At the rev-vdW-DF2 level, the reaction Ta(CH2)(CH3)2Cl2* → Ta(CH3)2Cl2* + CH2* on N-terminated ε-TaN(10-11) shows a Ta-C distance in the transition state (breaking bond) of 2.77 Å, a magnitude of the transition state's imaginary frequency (rigid slab) of 57 cm-1, a net Bader charge on the adsorbate in the transition state of -0.90 e and a zero-point correction to the forward barrier of -0.04 eV.
At the transition-state theory on rev-vdW-DF2//r2SCAN+rVV10 (no better than guessing on published processes) level, the initial uptake of bis(cyclopentadienyl)dihydridomolybdenum after the inhibitor aniline (100 Pa; a layer with a one-molecule gap in each cell wherever it stays) on bare TiN(100) versus amorphous SiO2 with 4.1 OH per nm² (precursor at 10 Pa) (remark: this method missed its lab check on sticking probabilities; first steps on ideal surfaces, not a film's selectivity; one patch of a glass that a learned potential made; the limits are for a further step that takes 1 s or no time; the slab has a lower form; this approach missed its lab check on selectivity; uptake on SiO2 may be too high; uptake on TiN(100) is rough) shows a lower limit of log10 of the uptake rate on TiN(100) over that on SiO2 (150 °C) of -38.9, a lower limit of log10 of the uptake rate on TiN(100) over that on SiO2 (250 °C) of -31.5, a upper limit of log10 of the uptake rate on TiN(100) over that on SiO2 (150 °C) of -35.9 and a upper limit of log10 of the uptake rate on TiN(100) over that on SiO2 (250 °C) of -29.1.
According to scalar-relativistic CCSD(T), an isolated neutral S–Te atom pair (b = 0 trajectory on the lowest electronic state found, as a function of relative translational energy) (remark: not checked against measurements) has a distance of closest approach (at 1000 eV) of 0.581 Å.
At the ωB97M-V//ωB97X-D3(BJ) level, gaseous BMe(AsH3) (name: (arsine)(methyl)boron) (remark: not checked against measurements; the ion is at best metastable) shows an anion vertical detachment energy of 0.59 eV.
According to r2SCAN+rVV10, the reaction [C5H7O2]* + HfCl4 → Cl* + [C5H7O2]HfCl3* at a full inhibitor layer of acetylacetone (enol) (bound by Hacac + OH* → C5H7O2* + H2O; 3.6 per nm²) on amorphous Al2O3 with 7.2 OH per nm² (1.11 nm² cell) (remark: an unconfirmed saddle; one patch of a glass that a learned potential made; the slab has a lower form) has a reacting Hf-O distance at the transition state of 2.31 Å, a reacting Cl-Al distance at the transition state of 2.57 Å, a reacting Hf-Cl distance at the transition state of 2.50 Å and a reacting O-Al distance at the transition state of 2.40 Å.
According to PBEsol, the (110) boundary between ferroelectric domains with polarizations 180° apart in tetragonal BaTiO$_{3}$ (-1.5% epitaxial strain, polar axis along the film normal) (remark: not checked against measurements) has a wall energy of 21.5 mJ/m², a barrier for the whole wall to move one step of 45.2 mJ/m² and a change in polarization across the wall of 86.8 μC/cm².
According to HSE06 (partly with r2SCAN force constants) + T-matrix and Boltzmann transport, Sb on C's site in 3C-SiC in F-43m (charge +1, no free-carrier scattering) (remark: the same calculation in r2SCAN missed its lab check on dopants that give free carriers; the defect's scattering is probably a little low; may not be converged in the phonon mesh) has a threshold defect concentration (lowering the lattice thermal conductivity at 300 K by 10%) of 1.4e+18 cm⁻³ and a threshold defect concentration (lowering the lattice thermal conductivity at 300 K by 50%) of 3.8e+19 cm⁻³.
At the RPBE on rescaled r2SCAN geometries level, the Ar–vacancy complex in copper in Fm$\bar{3}$m, #225 (Ar coordinated by 12 Cu) (remark: not checked against measurements; the small cell strains the interstitial, raising its energy) shows a binding energy of interstitial Ar to the vacancy (positive if they attract, without zero-point energy) of 3.60 eV and a binding energy of interstitial Ar to the vacancy (positive if they attract, with zero-point energy from r2SCAN) of 3.61 eV.
At the r2SCAN with semicore states level, an O atom (bonded to 1 In, 1 Ga and 1 Zn at 1.77 to 2.09 Å) in amorphous oxide with a metal composition of In:Ga:Zn = 5:1:3 (melt-quench model no. 2, without defects) (remark: such values missed their lab check; a learned potential made the glass) shows a quadrupole coupling C_Q of ¹⁷O of 4.65 MHz.
At the B2GP-PLYP-D3(BJ)//ωB97X-D3(BJ) level, the gas-phase dissociative electron attachment e⁻ + TiCp2Me → TiCpMe⁻ + Cp (remark: not checked against measurements; a ground state's spin is unsure) shows a thermochemical threshold energy at 0 K of 3.91 eV.
At the scalar-relativistic Hartree-Fock level, an isolated neutral Ca–Pt atom pair (state: lowest found, energy reference: free atoms) (remark: not checked against measurements) shows an interaction energy (0.3 Å apart) of 8891.0 eV, an interaction energy (0.35 Å apart) of 5969.7 eV, an interaction energy (0.4 Å apart) of 4113.2 eV, an interaction energy (0.45 Å apart) of 2900.4 eV, an interaction energy (0.5 Å apart) of 2097.4 eV and an interaction energy (0.6 Å apart) of 1171.9 eV.
At the HSE06 on r2SCAN geometries level, Si (Fd-3m) with Tl on 1.56% of the Si sites (7.7×10²⁰ cm⁻³) (periodic array of neutral dopants, at the undoped r2SCAN lattice, no spin-orbit coupling) (remark: not checked against measurements) shows a dopant scattering potential for holes (rms matrix element times cell volume, between states 0.58 Å⁻¹ apart and 0.29 eV from the band edge) of 150 eV Å³.
At the PBEsol level, a 6-atom Cu cluster on monolayer WS2 (unreacted with the surface) (remark: the same calculation in r2SCAN+rVV10 missed its lab check; the flat form isn't level) shows an energy of the heaped or upright form less the flat-lying form of -0.28 eV.
At the ωB97M-V//ωB97X-D3(BJ) level, the gas-phase dissociation MgCl(NHMe)⁺ → Mg(NHMe) + Cl⁺ (remark: not checked against measurements) shows a dissociation energy at 0 K of 9.83 eV.
At the PBEsol ΔSCF on r2SCAN geometries level, a Zr atom (bonded to 6 O at 1.99 to 2.35 Å; 2.9 Å into the orthorhombic Hf0.5Zr0.5O2 from the electrode's outer plane that the polarization points away from) in a stack of orthorhombic Hf0.5Zr0.5O2 between TiN(111) electrodes with 5.6 more O per nm² (remark: atoms' shifts narrowly missed their lab check; one small model of the interface; the oxide has a head-to-head domain wall; a final state screened by an electron from the metal, up to 1 eV under the poorly screened one; the oxide's binding energies are probably too high) shows a difference of the Zr 3d binding energy from that of gaseous ZrF4 (the solid's counted from the Fermi level, and the gas's from the vacuum level) of -8.87 eV.
At the harmonic transition-state theory on RPBE//rev-vdW-DF2 level, the reaction Ir(acac)(CO)2* → Ir(CH3C(O)CC(CH3)O)(CO)2* + H* on Ir(111) precovered with 6.2 CH3 per nm² (1.61 nm² cell, acac: acetylacetonate) (remark: the barrier may be too high, as the path starts above the reactants' lowest state; may be too fast, as any rise to the separated fragments isn't counted) shows a log10 of the reaction probability per collision from the gas (300 °C, if the layer doesn't block it) of -43.7.
According to a mean-field microkinetic model on optB88-vdW//rev-vdW-DF2 (worse than guessing on published processes), thermal ALD of Al3Sc on Al/Sc-terminated Al3Sc(111) from ScBr3, then Al(CH3)3 (doses: 10 Pa for 2 s then 100 Pa for 10 s, with 5 s purges) (remark: this model missed its lab check; saturation is unsure, as dense layers rebuild the surface; no growth of Al3Sc, with solid C favoured; that may be false, as this functional puts deposition too far uphill) has a net Al growth per cycle (200 °C) of 0.00 atoms/nm² and a net Sc growth per cycle (200 °C) of 0.00 atoms/nm².
According to r2SCAN on rescaled PBEsol geometries, a free-standing (110) slab, 0.8 nm thick, of cobalt aluminide in Pm$\bar{3}$m, #221 (number of atomic layers N = 4) has a density of states at the Fermi level of 0.654 states/(eV atom).
According to r2SCAN+rVV10, a metal-ferroelectric-metal stack of (001)-oriented P4mm PbTiO$_{3}$ and Ir(001) electrodes at zero bias (17 cation planes thick, ending in TiO2, fcc Ir strained to fit the film, abrupt single-domain model, at the interface that the polarization points away from) (remark: not checked against measurements) has a distance from the film's outermost cations to the electrode's first plane of 2.27 Å, a buckling of the electrode's first plane of 0.00 Å, a Bader charge of the nearer half of the electrode of 1.77 e/nm², a mean Bader charge of the film's outermost O of -1.11 e and a greatest height of the film's O beyond its outermost cations of 0.23 Å.
At the transition-state theory on rev-vdW-DF2//r2SCAN+rVV10 level, the reaction HfCp(NMe2)3 → Hf(C5H5)(NMe2)2* + NMe2* (HfCp(NMe2)3 = (cyclopentadienyl)tris(dimethylamido)hafnium) at a full inhibitor layer of pyridine (bound by pyridine → pyridine*; 2.5 per nm²) on Ru (0001), bare (1.57 nm² supercell, gas pressure 10 Pa) (remark: not checked against measurements; the inhibitors move aside, over an unknown barrier; the product can fall back, so it assumes a further step that takes 1 s; with estimated vibrations) shows a log10 of the net rate per site in s⁻¹, ignoring competing reactions (150 °C) of -20.4, a log10 of the net rate per site in s⁻¹, ignoring competing reactions (250 °C) of -20.4 and a log10 of the net rate per site in s⁻¹, ignoring competing reactions (350 °C) of -20.4.
At the ωB97M-V//ωB97X-D3(BJ) level, the gas-phase dissociation SiPh⁺ → Si + Ph⁺ (remark: not checked against measurements) shows a dissociation energy at 0 K of 5.30 eV.
According to r2SCAN + T-matrix and Boltzmann transport, the point defect B$_\text{i}$ in diamond-cubic germanium ([defect] = 1×10²⁰ cm⁻³, q = +1, ignoring scattering from mobile carriers) (remark: this method missed its lab check on dopants that give free carriers) has a mean phonon-defect scattering rate from the force-constant change alone (0.5 THz) of 0.0047 ns⁻¹, a mean phonon-defect scattering rate from the force-constant change alone (1 THz) of 0.13 ns⁻¹, a mean phonon-defect scattering rate from the force-constant change alone (1.5 THz) of 1.8 ns⁻¹, a mean phonon-defect scattering rate from the force-constant change alone (2 THz) of 43 ns⁻¹, a mean phonon-defect scattering rate from the force-constant change alone (3 THz) of 100 ns⁻¹ and a mean phonon-defect scattering rate from the force-constant change alone (4 THz) of 92 ns⁻¹.
At the rev-vdW-DF2//r2SCAN+rVV10 level, the reaction Ru(tmm)(CO)3 → Ru(tmm)(CO)2* + CO (Ru(tmm)(CO)3 = tricarbonyl(trimethylenemethane)ruthenium) at a full inhibitor layer of butylphosphonic acid (bound by BuPO3H2 + OH* → PC4H10O3* + H2O; 1.4 per nm²) on amorphous WO$_{3}$ with 4.1 × 10¹⁴ OH/cm² (model of W native oxide) (surface cell area 1.46 nm²) (remark: not checked against measurements; one patch of a glass that a learned potential made) shows a reaction energy (from the separated reactants to the adsorbed products) of 0.82 eV and a reaction energy (from the separated reactants to the separated products) of 0.98 eV.
At the r2SCAN-D4/SMD//B3LYP-D4 with no outer waters level, the aqueous equilibrium [SnCl3]⁻ + Cl⁻ ⇌ [SnCl4]²⁻ (remark: the same calculation in ωB97M-V/SMD missed its lab check; the method's mean absolute error on like measurements is 8.8 log units) shows a log10 of the binding constant at 25 °C of -1.8.